First-principles data

DFT (r2SCAN) gives nickel(III) phosphate (Cmcm) a mean spins with what they induce (Ni) of 2.74 μB.
DFT (r2SCAN) predicts that Co2ZnGa2 (P4/mbm) has a mean spins with what they induce (Co) of 0.88 μB.
DFT (r2SCAN) predicts that TiMnIrAl (I-4m2) has a mean spins with what they induce (Mn) of 3.88 μB.
DFT (r2SCAN) predicts that MnSc2S4 (Fd-3m) has a mean spins with what they induce (Mn) of 5 μB.